Relaxed structures from a DFT study of SiH2I adsorbed on Si-terminated tetragonal WSi2(112) precovered with 6.4 Br per nm²

They can include metastable forms and reference structures, such as a clean host or a free molecule. Learned potentials proposed many of the starting structures, and made any amorphous part.

A slab (Br8H2ISi61W24), relaxed in rev-vdW-DF2 with the first 48 atoms held:
96
Lattice="12.8777 0 0 -3.2607 9.6582 0 0 0 25" pbc="T T F"
Si 3.079 3.092 6
Si 9.518 3.092 6
Si -0.154 6.311 6
Si 6.285 6.311 6
Si 3.051 9.531 6
Si 9.49 9.531 6
Si 5.51 2.3 6.67
Si 11.949 2.3 6.67
Si 2.276 5.519 6.67
Si 8.715 5.519 6.67
Si -0.957 8.739 6.67
Si 5.482 8.739 6.67
W 1.479 1.485 7.322
W 7.918 1.485 7.322
W 4.685 4.705 7.322
W 11.124 4.705 7.322
W 1.451 7.924 7.322
W 7.89 7.924 7.322
Si 3.887 0.671 7.973
Si 10.326 0.671 7.973
Si 0.654 3.89 7.973
Si 7.093 3.89 7.973
Si 3.86 7.109 7.973
Si 10.299 7.109 7.973
Si 3.085 3.098 8.643
Si 9.524 3.098 8.643
Si -0.148 6.317 8.643
Si 6.29 6.317 8.643
Si 3.057 9.537 8.643
Si 9.496 9.537 8.643
W 5.493 2.283 9.294
W 11.932 2.283 9.294
W 2.26 5.503 9.294
W 8.699 5.503 9.294
W -0.973 8.722 9.294
W 5.465 8.722 9.294
Si 1.462 1.468 9.946
Si 7.901 1.468 9.946
Si 4.668 4.688 9.946
Si 11.107 4.688 9.946
Si 1.435 7.907 9.946
Si 7.874 7.907 9.946
Si 3.893 0.676 10.616
Si 10.332 0.676 10.616
Si 0.66 3.896 10.616
Si 7.099 3.896 10.616
Si 3.866 7.115 10.616
Si 10.304 7.115 10.616
W 3.073 3.1 11.247
W 9.514 3.086 11.24
W 9.489 9.539 11.238
W -0.155 6.314 11.271
W 6.29 6.318 11.278
W 3.062 9.523 11.277
Si 5.526 2.289 11.881
Si 11.914 2.316 11.891
Si 2.239 5.518 11.889
Si 8.689 5.51 11.924
Si -0.952 8.732 11.86
Si 5.474 8.715 12.073
Si 4.638 4.666 12.603
Si 7.909 7.938 12.631
Si 7.974 1.519 12.728
Si 1.448 1.455 12.771
Si 11.054 4.637 12.834
Si 1.417 7.904 12.809
W 3.891 0.692 13.114
W 0.662 3.904 13.146
W 10.328 7.141 13.129
W 10.415 0.746 13.189
W 7.09 3.931 13.153
W 3.849 7.063 13.196
Si 6.234 0.036 13.832
Si 3.018 3.059 13.833
Si 9.497 9.456 13.819
Si -0.226 6.248 13.929
Si 5.944 5.935 14.182
Si 9.349 2.916 14.286
Si -0.69 2.237 14.508
Si 5.369 2.512 14.534
Si 8.977 5.349 14.458
Si 2.267 5.538 14.524
Si -0.875 8.786 14.454
Si 4.386 8.342 15.2
Br 6.539 9.281 15.518
Br 8.781 2.631 16.537
Br 6.076 5.97 16.537
Br -0.406 1.779 16.714
Si 9.234 5.972 16.743
Br -0.769 9.069 16.683
Br 5.116 2.336 16.77
Br 2.324 5.167 16.76
H 9.123 7.464 16.812
I -1.218 5.434 17.06
Br 3.523 8.615 17.232
H 8.593 5.322 17.913

A slab (Br8H2ISi61W24), relaxed in rev-vdW-DF2 with the first 48 atoms held:
96
Lattice="12.8777 0 0 -3.2607 9.6582 0 0 0 25" pbc="T T F"
Si 3.079 3.092 6
Si 9.518 3.092 6
Si -0.154 6.311 6
Si 6.285 6.311 6
Si 3.051 9.531 6
Si 9.49 9.531 6
Si 5.51 2.3 6.67
Si 11.949 2.3 6.67
Si 2.276 5.519 6.67
Si 8.715 5.519 6.67
Si -0.957 8.739 6.67
Si 5.482 8.739 6.67
W 1.479 1.485 7.322
W 7.918 1.485 7.322
W 4.685 4.705 7.322
W 11.124 4.705 7.322
W 1.451 7.924 7.322
W 7.89 7.924 7.322
Si 3.887 0.671 7.973
Si 10.326 0.671 7.973
Si 0.654 3.89 7.973
Si 7.093 3.89 7.973
Si 3.86 7.109 7.973
Si 10.299 7.109 7.973
Si 3.085 3.098 8.643
Si 9.524 3.098 8.643
Si -0.148 6.317 8.643
Si 6.29 6.317 8.643
Si 3.057 9.537 8.643
Si 9.496 9.537 8.643
W 5.493 2.283 9.294
W 11.932 2.283 9.294
W 2.26 5.503 9.294
W 8.699 5.503 9.294
W -0.973 8.722 9.294
W 5.465 8.722 9.294
Si 1.462 1.468 9.946
Si 7.901 1.468 9.946
Si 4.668 4.688 9.946
Si 11.107 4.688 9.946
Si 1.435 7.907 9.946
Si 7.874 7.907 9.946
Si 3.893 0.676 10.616
Si 10.332 0.676 10.616
Si 0.66 3.896 10.616
Si 7.099 3.896 10.616
Si 3.866 7.115 10.616
Si 10.304 7.115 10.616
W 3.079 3.101 11.246
W 9.483 9.537 11.242
W 9.507 3.096 11.28
W -0.155 6.311 11.274
W 6.298 6.301 11.301
W 3.06 9.52 11.268
Si 5.529 2.28 11.887
Si 11.934 2.297 11.885
Si 2.246 5.514 11.891
Si 8.665 5.526 11.936
Si -0.952 8.736 11.855
Si 5.47 8.71 12.077
Si 4.645 4.671 12.606
Si 7.901 7.936 12.646
Si 7.936 1.464 12.691
Si 11.128 4.729 12.69
Si 1.434 1.444 12.755
Si 1.415 7.909 12.795
W 3.869 0.688 13.103
W 0.651 3.908 13.145
W 10.338 7.164 13.123
W 10.41 0.74 13.182
W 3.854 7.064 13.201
W 7.085 3.896 13.293
Si 6.201 0.055 13.829
Si 2.941 3.078 13.825
Si 9.481 9.462 13.829
Si 9.618 3.079 13.942
Si -0.228 6.265 13.945
Si 5.936 5.952 14.216
Si -0.659 2.218 14.514
Si 5.138 2.546 14.511
Si 9.094 5.427 14.48
Si 2.21 5.616 14.526
Si -0.911 8.832 14.46
Si 4.353 8.394 15.194
Br 6.414 9.503 15.575
Br 7.934 2.864 15.767
Br 6.105 6.129 16.569
Br -0.521 1.786 16.743
Br -0.863 9.053 16.7
Br 4.81 2.436 16.756
Br 2.282 5.244 16.759
Si 9.214 5.915 16.802
H 9.054 7.387 17.012
I -1.238 5.407 17.132
Br 3.435 8.677 17.213
H 8.566 5.107 17.867

A slab (Br8H2ISi61W24), relaxed in rev-vdW-DF2 with the first 48 atoms held:
96
Lattice="12.8777 0 0 -3.2607 9.6582 0 0 0 25" pbc="T T F"
Si 3.079 3.092 6
Si 9.518 3.092 6
Si -0.154 6.311 6
Si 6.285 6.311 6
Si 3.051 9.531 6
Si 9.49 9.531 6
Si 5.51 2.3 6.67
Si 11.949 2.3 6.67
Si 2.276 5.519 6.67
Si 8.715 5.519 6.67
Si -0.957 8.739 6.67
Si 5.482 8.739 6.67
W 1.479 1.485 7.322
W 7.918 1.485 7.322
W 4.685 4.705 7.322
W 11.124 4.705 7.322
W 1.451 7.924 7.322
W 7.89 7.924 7.322
Si 3.887 0.671 7.973
Si 10.326 0.671 7.973
Si 0.654 3.89 7.973
Si 7.093 3.89 7.973
Si 3.86 7.109 7.973
Si 10.299 7.109 7.973
Si 3.085 3.098 8.643
Si 9.524 3.098 8.643
Si -0.148 6.317 8.643
Si 6.29 6.317 8.643
Si 3.057 9.537 8.643
Si 9.496 9.537 8.643
W 5.493 2.283 9.294
W 11.932 2.283 9.294
W 2.26 5.503 9.294
W 8.699 5.503 9.294
W -0.973 8.722 9.294
W 5.465 8.722 9.294
Si 1.462 1.468 9.946
Si 7.901 1.468 9.946
Si 4.668 4.688 9.946
Si 11.107 4.688 9.946
Si 1.435 7.907 9.946
Si 7.874 7.907 9.946
Si 3.893 0.676 10.616
Si 10.332 0.676 10.616
Si 0.66 3.896 10.616
Si 7.099 3.896 10.616
Si 3.866 7.115 10.616
Si 10.304 7.115 10.616
W 3.068 3.101 11.246
W 9.51 3.091 11.266
W -0.144 6.293 11.291
W 6.285 6.3 11.284
W 3.046 9.521 11.254
W 9.502 9.537 11.274
Si 5.428 2.31 11.874
Si 11.96 2.287 11.878
Si 8.721 5.505 11.877
Si 2.212 5.563 11.9
Si -0.955 8.734 11.891
Si 5.434 8.725 11.93
Si 1.49 1.497 12.619
Si 4.853 4.649 12.603
Si 7.969 1.421 12.68
Si 1.485 7.934 12.744
Si 7.89 7.921 12.746
Si 11.127 4.656 12.756
W 10.36 0.676 13.13
W 10.296 7.121 13.118
W 3.879 0.685 13.174
W 0.688 3.819 13.25
W 7.188 3.946 13.25
W 3.905 7.163 13.251
Si -0.263 6.579 13.842
Si 9.562 2.999 13.853
Si 6.363 6.322 13.875
Si 9.473 9.45 13.9
Si 3.023 4.729 13.984
Si 6.012 1.779 14.127
Si 2.788 9.159 14.427
Si 12.019 2.166 14.489
Si 9.11 5.377 14.501
Si 5.773 8.65 14.534
Si -1.02 8.866 14.548
Si 2.763 2.479 14.554
Br 0.26 5.156 15.602
Br 3.637 6.112 15.825
Br 6.425 3.289 15.857
Br 11.8 2.269 16.737
Br 9.342 5.021 16.732
Br 2.49 9.215 16.727
Br 2.638 2.511 16.825
Br -1.065 8.486 16.789
Si 5.807 8.89 16.893
H 8.812 0.657 17.256
I 8.187 8.376 17.34
H 5.056 7.94 17.753

A slab (Br8H2ISi61W24), relaxed in rev-vdW-DF2 with the first 48 atoms held:
96
Lattice="12.8777 0 0 -3.2607 9.6582 0 0 0 25" pbc="T T F"
Si 3.079 3.092 6
Si 9.518 3.092 6
Si -0.154 6.311 6
Si 6.285 6.311 6
Si 3.051 9.531 6
Si 9.49 9.531 6
Si 5.51 2.3 6.67
Si 11.949 2.3 6.67
Si 2.276 5.519 6.67
Si 8.715 5.519 6.67
Si -0.957 8.739 6.67
Si 5.482 8.739 6.67
W 1.479 1.485 7.322
W 7.918 1.485 7.322
W 4.685 4.705 7.322
W 11.124 4.705 7.322
W 1.451 7.924 7.322
W 7.89 7.924 7.322
Si 3.887 0.671 7.973
Si 10.326 0.671 7.973
Si 0.654 3.89 7.973
Si 7.093 3.89 7.973
Si 3.86 7.109 7.973
Si 10.299 7.109 7.973
Si 3.085 3.098 8.643
Si 9.524 3.098 8.643
Si -0.148 6.317 8.643
Si 6.29 6.317 8.643
Si 3.057 9.537 8.643
Si 9.496 9.537 8.643
W 5.493 2.283 9.294
W 11.932 2.283 9.294
W 2.26 5.503 9.294
W 8.699 5.503 9.294
W -0.973 8.722 9.294
W 5.465 8.722 9.294
Si 1.462 1.468 9.946
Si 7.901 1.468 9.946
Si 4.668 4.688 9.946
Si 11.107 4.688 9.946
Si 1.435 7.907 9.946
Si 7.874 7.907 9.946
Si 3.893 0.676 10.616
Si 10.332 0.676 10.616
Si 0.66 3.896 10.616
Si 7.099 3.896 10.616
Si 3.866 7.115 10.616
Si 10.304 7.115 10.616
W 3.026 9.549 11.246
W 3.063 3.071 11.292
W 9.512 3.066 11.271
W -0.131 6.288 11.271
W 6.286 6.294 11.281
W 9.485 9.541 11.291
Si 5.371 8.771 11.844
Si 11.922 2.327 11.859
Si 5.446 2.352 11.897
Si 2.289 5.496 11.891
Si 8.681 5.486 11.921
Si -0.964 8.723 11.898
Si 8.042 1.427 12.612
Si 1.48 7.931 12.637
Si 8 7.856 12.567
Si 1.575 1.409 12.658
Si 11.132 4.668 12.741
Si 4.728 4.705 12.802
W 10.354 7.089 13.128
W 10.385 0.696 13.247
W 0.674 3.918 13.219
W 3.859 7.123 13.167
W 3.925 0.602 13.288
W 7.151 3.961 13.278
Si 9.576 3.047 13.832
Si -0.109 6.243 13.831
Si 3.06 3.276 13.882
Si 6.216 1.554 14.024
Si 6.062 8.191 14.014
Si -0.368 1.742 14.143
Si 9.399 9.122 14.197
Si 9.174 5.346 14.528
Si 2.432 5.574 14.54
Si 6.01 5.959 14.518
Si -0.689 8.431 14.513
Si 2.801 8.941 14.568
Br 3.33 1.792 15.701
Si 9.88 0.748 15.768
Br 6.781 2.93 15.847
Br -0.12 3.273 15.853
H 8.664 0.068 16.319
H 10.004 2.014 16.564
Br 9.402 5.224 16.787
Br 2.203 5.464 16.79
Br 5.729 6.044 16.79
Br -0.861 8.268 16.774
Br 2.693 9.03 16.846
I 8.452 8.986 16.927

A slab (Br8H2ISi61W24), relaxed in rev-vdW-DF2 with the first 48 atoms held:
96
Lattice="12.8777 0 0 -3.2607 9.6582 0 0 0 25" pbc="T T F"
Si 3.079 3.092 6
Si 9.518 3.092 6
Si -0.154 6.311 6
Si 6.285 6.311 6
Si 3.051 9.531 6
Si 9.49 9.531 6
Si 5.51 2.3 6.67
Si 11.949 2.3 6.67
Si 2.276 5.519 6.67
Si 8.715 5.519 6.67
Si -0.957 8.739 6.67
Si 5.482 8.739 6.67
W 1.479 1.485 7.322
W 7.918 1.485 7.322
W 4.685 4.705 7.322
W 11.124 4.705 7.322
W 1.451 7.924 7.322
W 7.89 7.924 7.322
Si 3.887 0.671 7.973
Si 10.326 0.671 7.973
Si 0.654 3.89 7.973
Si 7.093 3.89 7.973
Si 3.86 7.109 7.973
Si 10.299 7.109 7.973
Si 3.085 3.098 8.643
Si 9.524 3.098 8.643
Si -0.148 6.317 8.643
Si 6.29 6.317 8.643
Si 3.057 9.537 8.643
Si 9.496 9.537 8.643
W 5.493 2.283 9.294
W 11.932 2.283 9.294
W 2.26 5.503 9.294
W 8.699 5.503 9.294
W -0.973 8.722 9.294
W 5.465 8.722 9.294
Si 1.462 1.468 9.946
Si 7.901 1.468 9.946
Si 4.668 4.688 9.946
Si 11.107 4.688 9.946
Si 1.435 7.907 9.946
Si 7.874 7.907 9.946
Si 3.893 0.676 10.616
Si 10.332 0.676 10.616
Si 0.66 3.896 10.616
Si 7.099 3.896 10.616
Si 3.866 7.115 10.616
Si 10.304 7.115 10.616
W 3.072 3.08 11.265
W 9.53 3.067 11.283
W -0.157 6.298 11.264
W 6.27 6.328 11.293
W 3.047 9.503 11.272
W 9.475 9.538 11.251
Si 5.528 2.277 11.868
Si 11.895 2.341 11.895
Si 2.214 5.508 11.919
Si 8.733 5.502 11.888
Si -1.034 8.745 11.877
Si 5.469 8.742 11.874
Si 1.614 1.416 12.591
Si 7.937 7.929 12.59
Si 7.954 1.454 12.739
Si 4.689 4.679 12.7
Si 1.504 7.856 12.688
Si 11.156 4.693 12.762
W 7.109 3.909 13.106
W 3.976 0.715 13.221
W 10.295 7.113 13.184
W 10.379 0.616 13.268
W 0.711 3.947 13.276
W 3.873 7.122 13.284
Si 3.16 2.999 13.796
Si 9.438 3.254 13.869
Si 6.299 6.145 13.909
Si 3.104 9.571 13.853
Si -0.203 1.525 14.018
Si -0.444 8.195 14.128
Si 5.886 8.398 14.38
Si 5.869 2.255 14.494
Si 2.76 5.185 14.505
Si 8.822 5.513 14.544
Si -0.438 5.93 14.481
Si 9.212 8.924 14.55
Si 3.199 7.786 15.616
Br 9.773 1.792 15.696
H 2.915 9.315 15.725
Br 3.158 0.112 15.835
Br 0.308 2.904 15.833
H 2.1 7.331 16.517
Br 3.147 4.759 16.746
Br 5.887 2.201 16.766
Br 8.537 5.261 16.783
Br -0.668 6.001 16.781
Br 9.004 8.931 16.836
I 5.34 8.189 17.064

A slab (Br8Si60W24), relaxed in rev-vdW-DF2 with the first 48 atoms held:
92
Lattice="12.8777 0 0 -3.2607 9.6582 0 0 0 25" pbc="T T F"
Si 3.079 3.092 6
Si 9.518 3.092 6
Si -0.154 6.311 6
Si 6.285 6.311 6
Si 3.051 9.531 6
Si 9.49 9.531 6
Si 5.51 2.3 6.67
Si 11.949 2.3 6.67
Si 2.276 5.519 6.67
Si 8.715 5.519 6.67
Si -0.957 8.739 6.67
Si 5.482 8.739 6.67
W 1.479 1.485 7.322
W 7.918 1.485 7.322
W 4.685 4.705 7.322
W 11.124 4.705 7.322
W 1.451 7.924 7.322
W 7.89 7.924 7.322
Si 3.887 0.671 7.973
Si 10.326 0.671 7.973
Si 0.654 3.89 7.973
Si 7.093 3.89 7.973
Si 3.86 7.109 7.973
Si 10.299 7.109 7.973
Si 3.085 3.098 8.643
Si 9.524 3.098 8.643
Si -0.148 6.317 8.643
Si 6.29 6.317 8.643
Si 3.057 9.537 8.643
Si 9.496 9.537 8.643
W 5.493 2.283 9.294
W 11.932 2.283 9.294
W 2.26 5.503 9.294
W 8.699 5.503 9.294
W -0.973 8.722 9.294
W 5.465 8.722 9.294
Si 1.462 1.468 9.946
Si 7.901 1.468 9.946
Si 4.668 4.688 9.946
Si 11.107 4.688 9.946
Si 1.435 7.907 9.946
Si 7.874 7.907 9.946
Si 3.893 0.676 10.616
Si 10.332 0.676 10.616
Si 0.66 3.896 10.616
Si 7.099 3.896 10.616
Si 3.866 7.115 10.616
Si 10.304 7.115 10.616
W 3.076 3.098 11.244
W 9.505 3.091 11.274
W -0.166 6.311 11.263
W 6.303 6.308 11.348
W 3.061 9.517 11.288
W 9.484 9.531 11.258
Si 5.517 2.281 11.876
Si 11.928 2.296 11.881
Si 2.253 5.516 11.884
Si 8.672 5.532 11.895
Si -0.948 8.737 11.859
Si 5.462 8.721 12.084
Si 1.437 1.453 12.727
Si 7.932 1.46 12.692
Si 4.616 4.642 12.673
Si 11.144 4.708 12.659
Si 7.911 7.96 12.652
Si 1.426 7.916 12.79
W 3.861 0.691 13.117
W 0.652 3.911 13.133
W 10.357 7.164 13.145
W 10.402 0.741 13.192
W 3.868 7.052 13.217
W 7.08 3.878 13.261
Si 2.931 3.073 13.836
Si 6.185 0.078 13.867
Si 9.588 3.05 13.922
Si -0.197 6.283 13.868
Si 9.493 9.489 13.851
Si 6.081 6.051 14.038
Si 9.111 5.413 14.334
Si -0.69 2.257 14.501
Si 5.146 2.56 14.495
Si 2.183 5.632 14.526
Si -0.936 8.857 14.485
Si 4.342 8.414 15.193
Br 9.575 0.01 15.581
Br 7.98 3.025 15.805
Br 7.339 6.56 16.092
Br 4.813 2.555 16.747
Br -0.966 8.74 16.745
Br -0.733 2.189 16.768
Br 1.958 5.303 16.754
Br 3.66 8.427 17.318
